We ran r²SCAN on ZrBe2Si2 [P-3m1] (nonmagnetic calculation) and found that its atomic volume is 15 Å^3/atom.